DFT-LDA run on cubic zinc-blende AlN with 4.17% of the cations substituted by Mg and 4.17% by Ti, zero external stress, random alloy modelled by one Al44Mg2Ti2N48 SQS (remark: not checked against measurements) finished: energy above the wurtzite phase = 58.5 meV per formula unit
r²SCAN+rVV10 run on polar Pca2₁ phase of HfO2 with 3.12 cat.% Ba and 6.25 cat.% Nb, zero external stress, random alloy modelled by one Hf29Nb2BaO64 SQS finished: volume per cation = 33.49 Å^3, average polar anion displacement relative to the fluorite structure = 0.291 angstrom
HSE06 on r²SCAN+rVV10 geometries run on Gd-doped polar orthorhombic HfO2 (Pca2₁) with Gd on 6.25% of cation sites and charge-compensating vacancies on 1.56% of O sites, fully relaxed, one Hf30Gd2O63 SQS, uniform switching through the tetragonal P4_2/nmc structure (remark: not checked against measurements; the tetragonal structure is distorted) finished: barrier height for polarization switching = 63.9 meV per formula unit
LAK on r²SCAN geometries run on reduced-density amorphous InGaZnO4 (ρ = 5.53 g cm⁻³), In atom (neighbours O at 2.03, 2.10, 2.12, 2.15 and 2.21 Å; nearest metal Ga at 2.91 Å; 3.0 Å from the defect) at an O vacancy (charge +1; the missing O was bonded to 3 In and 1 Ga; nearest metals Ga at 2.2 Å, In at 2.3 Å, In at 2.4 Å, In at 2.8 Å and In at 3.0 Å) (remark: a learned potential made the glass; this form is never the stable one in HSE06) finished: Ns↑ − Ns↓ in the atom's PAW sphere = -0.001 electrons, l = 1 projected spin population in the atom's PAW augmentation sphere = -0.002 electrons, d component of the site-projected spin magnetisation (PAW sphere) = 0.000 electrons
RPBE run on germanium (Fd-3m), ordered substitutional alloy with Sn occupying 1/2 of the Ge sites, charge-neutral GeSn cell with F-43m symmetry, under [111] uniaxial tensile stress, remaining stresses zero finished: true stress at 15% tensile strain = 7.98 GPa, true stress at 17.5% tensile strain = 8.15 GPa, true stress at 20% tensile strain = 8.09 GPa, true stress at 22.5% tensile strain = 7.15 GPa
transition-state theory on rev-vdW-DF2//r²SCAN+rVV10 run on otherwise clean germanium (001)-(2×1) surface, reaction SiH2* → SiH* + H* (decomposition of an adsorbed fragment; the group's H moves to a surface Ge atom that is two bonds from its site) bridging the two atoms of one dimer (Ge and Sn), 2.56 nm² surface cell (remark: r2SCAN+rVV10 missed its lab check on barriers; the surface rearranged as it relaxed) finished: log10 of the rate constant in s⁻¹ from the start of the path at 300 °C = 3.8, log10 of the rate constant in s⁻¹ from the start of the path at 400 °C = 5.2, log10 of the rate constant in s⁻¹ from the start of the path at 500 °C = 6.2
r²SCAN run on amorphous indium-zinc oxide (1:1 In:Zn), In atom (bonded to 6 O; 3.80 Å from the defect) at an O vacancy (charge +2; the missing O was bonded to 1 In and 3 Zn; nearest metals Zn at 2.0 Å, Zn at 2.2 Å, Zn at 2.5 Å, In at 2.6 Å and Zn at 3.4 Å) (remark: not checked against measurements; a learned potential made the glass; without the cell's charged background, about 0.2 eV higher per unit of positive charge; with the core hole its sign may differ) finished: initial-state chemical shift of the In 1s binding energy from its mean in the defect-free film = -0.04 eV, In 1s binding energy shift without final-state effects, relative to the same atom in the absence of the defect = -0.08 eV
PBEsol on HSE06 geometries run on HfSiO4 on Si(001), Si dangling bond (backed by three Si) (charge -1; 0.3 Å into the Si from the interface; nearest its centre are Si at 0.0 Å, Si at 2.4 Å and Si at 2.4 Å) in a stack (remark: atoms' shifts narrowly missed their lab check; one small model of the interface) finished: initial-state shift in the 2p binding energy of one silicon atom caused by the defect centered 0.0 Å away = -0.84 eV, mean initial-state Si 2p core-electron binding energy shift (ΔCEBE) induced by the defect on 3 atoms lying 2.4 Å from its centre = -0.41 eV, initial-state shift in the 1s binding energy of one oxygen atom caused by the defect centered 3.2 Å away = -0.29 eV, initial-state shift in the 1s binding energy of one oxygen atom caused by the defect centered 3.5 Å away = -0.21 eV, mean initial-state Si 2p core-electron binding energy shift (ΔCEBE) induced by the defect on 2 atoms lying 3.8 Å from its centre = -0.35 eV, initial-state shift in the 2p binding energy of one silicon atom caused by the defect centered 3.9 Å away = -0.24 eV
r²SCAN run on amorphous In-Ga-Zn oxide (In:Ga:Zn = 3:1:2), O atom (neighbours Zn at 1.94 Å (which has 5 O), In at 2.12 Å (5 O), In at 2.31 Å (6 O), In at 2.33 Å (6 O)), defect-free, quenched sample 1 (remark: not checked against measurements; a learned potential made the glass) finished: initial-state chemical shift of the O 1s binding energy from its mean in the defect-free film = 0.28 eV
scalar-relativistic r²SCAN run on Cd + La system (two neutral atoms in free space), minimum-energy electronic state among those found finished: energy of the next electron configuration found above the lowest at 2.6 Å separation = 0.37 eV, energy of the next electron configuration found above the lowest at 2.8 Å separation = 0.27 eV, energy of the next electron configuration found above the lowest at 3 Å separation = 0.17 eV
r²SCAN on r²SCAN+rVV10 geometries run on HfO2(-111) (monoclinic, clean surface), Cl atom (bonded to Mo, and to Hf of the surface; one of 2 alike) of intact adsorbed MoO2Cl2, surface coverage 0.76 nm⁻² finished: net Bader charge of the chlorine atom in the ground state = -0.60 e, atoms-in-molecules (AIM) charge on Cl with the core vacancy present and its charge counted = 0.05 e, core-hole-induced increase in the adsorbate's Bader electron count (overestimates CT) = 0.24
r²SCAN+rVV10 run on α-cristobalite SiO2(101) with 4.9 Si-H per nm², etch step (*O)3SiH + HF(g) → (*O)2SiHF + *OH (HF breaking the Si-O back bond), 1.63 nm² surface cell finished: HOMO level of the slab before the etch step (E_vac = 0) = -8.13 eV, E_LUMO − E_vac of the slab before reaction = -0.74 eV, change in the slab's outward dipole per simulation cell on going from the unreacted surface to the saddle point = -0.17 e Å